Calculated properties

At the RPBE + dilute-defect thermodynamics with r²SCAN vibrations level, an Al vacancy in Zr3Al (space group Pm-3m, No. 221) (remark: the same calculation in r2SCAN missed its lab check on diffusion in compounds) shows a log10 ceq (per lattice site) at 400 °C, stoichiometric composition of -16.4, a log10 of the equilibrium defect site fraction (per lattice site) at 400 °C, 0.2 at.% Al excess of -18.2 and a log10 of the equilibrium defect site fraction (per lattice site) at 400 °C, 0.2 at.% Zr excess of -14.6.
At the RPBE + dilute-defect thermodynamics with r²SCAN vibrations level, antisite Ta on the Si sublattice in TaSi2 (space group P6_222, No. 180) (remark: not checked against measurements) shows a log10 ceq (per lattice site) at 400 °C, stoichiometric composition of -21.5, a log10 of the equilibrium defect site fraction (per lattice site) at 400 °C, 0.2 at.% Si excess of -37.3 and a log10 of the equilibrium defect site fraction (per lattice site) at 400 °C, 0.2 at.% Ta excess of -2.7.
At the RPBE + dilute-defect thermodynamics with r²SCAN vibrations level, a Sc vacancy in Al3Sc (space group Pm-3m, No. 221) (remark: the same calculation in r2SCAN missed its lab check on diffusion in compounds) shows a log10 ceq (per lattice site) at 400 °C, stoichiometric composition of -8.4, a log10 of the equilibrium defect site fraction (per lattice site) at 400 °C, 0.2 at.% Al excess of -2.7 and a log10 of the equilibrium defect site fraction (per lattice site) at 400 °C, 0.2 at.% Sc excess of -13.9.
According to r²SCAN + dilute-defect thermodynamics with r²SCAN vibrations, an Y vacancy in YSi (space group Cmcm, No. 63) (remark: this method missed its lab check on diffusion in compounds; uses lower magnetic states in which it wasn't relaxed) has a log10 ceq (per lattice site) at 400 °C, stoichiometric composition of -14.9, a log10 of the equilibrium defect site fraction (per lattice site) at 400 °C, 0.2 at.% Si excess of -6.9 and a log10 of the equilibrium defect site fraction (per lattice site) at 400 °C, 0.2 at.% Y excess of -27.5.
At the PBEsol + dilute-defect thermodynamics with r²SCAN vibrations level, an Al vacancy in RuAl (space group Pm-3m, No. 221) (remark: the same calculation in r2SCAN missed its lab check on diffusion in compounds; uses lower magnetic states in which it wasn't relaxed) shows a log10 ceq (per lattice site) at 400 °C, stoichiometric composition of -24.1, a log10 of the equilibrium defect site fraction (per lattice site) at 400 °C, 0.2 at.% Al excess of -26.8 and a log10 of the equilibrium defect site fraction (per lattice site) at 400 °C, 0.2 at.% Ru excess of -21.4.
According to r²SCAN + dilute-defect thermodynamics with r²SCAN vibrations, antisite Si on the Ta sublattice in Ta2Si (space group I4/mcm, No. 140) (remark: not checked against measurements) has a log10 ceq (per lattice site) at 400 °C, stoichiometric composition of -19.0, a log10 of the equilibrium defect site fraction (per lattice site) at 400 °C, 0.2 at.% Si excess of -2.7 and a log10 of the equilibrium defect site fraction (per lattice site) at 400 °C, 0.2 at.% Ta excess of -41.3.
According to RPBE + dilute-defect thermodynamics with r²SCAN vibrations, antisite Pd on the Si sublattice in Pd2Si (space group P-62m, No. 189) (mult. 1, site sym. -62m) (remark: not checked against measurements; the vibrations may not be converged with the k-points; the crystal distorts easily, so it may depend on the cell; may be far off, as the crystal is nearly unstable) has a log10 ceq (per lattice site) at 400 °C, stoichiometric composition of -24.0, a log10 of the equilibrium defect site fraction (per lattice site) at 400 °C, 0.2 at.% Pd excess of -16.2 and a log10 of the equilibrium defect site fraction (per lattice site) at 400 °C, 0.2 at.% Si excess of -33.2.
According to RPBE + dilute-defect thermodynamics with r²SCAN vibrations, antisite Al on the Cu sublattice in CuAl (space group C2/m, No. 12) (site with mult. 2, site symm. 2/m, unit cell with beta = 125°) (remark: not checked against measurements) has a log10 ceq (per lattice site) at 400 °C, stoichiometric composition of -3.8, a log10 of the equilibrium defect site fraction (per lattice site) at 400 °C, 0.2 at.% Al excess of -3.2 and a log10 of the equilibrium defect site fraction (per lattice site) at 400 °C, 0.2 at.% Cu excess of -4.4.